First-principles data

formula, symmetry, system, functional, remark, result
Br2FeH4O2, C2/m, FM configuration, r2SCAN meta-GGA, -, total magnetic moment per atom 0.4 μB per atom
Al2SeTeZr2, P4mm, -, DFT-LDA, -, V/N 21 Å³ per atom
B4CrMgMn2, Pmmm, -, rVV10, -, V/N 9 Å³ per atom
wolframite-type gallium tantalate, -, "under biaxial strain of +2% in the (010) plane, other dimensions fixed", HSE06 hybrid DFT, doubtful: two programs disagree under PBEsol, elastic strain energy 13.52 meV per atom
CH4 (methane), I-43m, at p = 1.5 GPa, HSE06+D3, -, average electron effective mass 0.63 m_0
CuZr3, Pm-3m, -, r2SCAN meta-GGA, -, V/N 20 Å³ per atom
CaSb2Zn, I4/mmm, -, PET-OMAD-S (machine-learned potential), -, G_H 26.46 GPa; Hill Young's modulus E_H 66.40 GPa; elastic constant C11 103.6 GPa; elastic constant C12 38.63 GPa; elastic constant C13 23.62 GPa; elastic constant C33 54.13 GPa
YNi2Mg3, P6/mmm, -, r2SCAN-L, -, N(E) within ~0.2 eV of E_F 0.631 states/eV per atom